Bi3Sb2Te5 in R-3m, at a pressure of 1.5 GPa by GGA-PBEsol => atomic volume 30.2 A^3/atom
ZnCl2 (zinc dichloride), two-dimensional crystal, in the unit cell of NiCl2 by HSEsol => calculated band gap Eg 6.17 eV
rock-salt HfN in Fm-3m by GGA-PBE => ΔEf -1.90 eV/atom; vs experimental value: formation enthalpy = -368.84 kJ/mol (298 K)
NbSiC2 in R3m by PET-OMat-S (machine-learned potential) => G_VRH 79.20 GPa, VRH-averaged elastic modulus E 207.8 GPa, C11 326.3 GPa, C12 108.7 GPa, C13 101.1 GPa, C33 383.3 GPa